DFT results

| Formula | Space group | Case | Theory | Result |
|---|---|---|---|---|
| Sn2SSe | R-3m | on the lattice of Pb2SSe | PBEsol | average nearest-neighbour interatomic distance 2.981 angstrom; ⟨d_NN⟩ (Sn site, 6-fold coordination) 3.001 angstrom |
| Fe3NiSb4 | #10 | - | SevenNet-l3i5 (machine-learned potential) | lowest q = 0 optical phonon frequency ν_opt (minus sign if imaginary) 39.83 cm⁻¹ |
| hexagonal GaInO3 | #194 | biaxially strained by -2% in the (0001) plane | PBEsol | static dielectric constant κ 12.5 |
| ordered CdS0.5Se0.5 | #115 | biaxially strained by +3% in the (001) plane | PET-OMat-S (machine-learned potential) | mean atomic volume 28.4 Å³/atom |